Simulation summary

1. Fe3Ni2 [C2/m]: PBE cell volume per atom 11.5 Å³ per atom
2. Sn3S4Se2 [C2/m]: SevenNet-0+D3(BJ) (machine-learned potential) cell volume per atom 23.6 Å³ per atom